Simulation summary

- FrLaO<sub>2</sub> (#194), on the lattice of FrYO2: HSE03+SOC computed E<sub>gap</sub> 3.7 eV
- In<sub>3</sub>SbSeS (#63): GGA-PBEsol (remark: doubtful: the cell and its end members may not have kept one structure) enthalpy of mixing ΔH<sub>mix</sub> from the I4/mmm end members In<sub>3</sub>SbSe<sub>2</sub> and In<sub>3</sub>SbS<sub>2</sub> 0.198 meV atom⁻¹
- CaCdCu<sub>4</sub>O<sub>6</sub> (#25), -1.5% biaxial strain in the (100) plane: HSE N(E) within ~0.4 eV of E<sub>F</sub> 0.201 states/eV per atom, E<sub>strained</sub> − E<sub>unstrained</sub> 2.044 meV atom⁻¹, average in-plane normal stress (+ tensile, − compressive) -1.806 GPa
- AlBN<sub>2</sub> (#6): HSE computed E<sub>gap</sub> 2.6 eV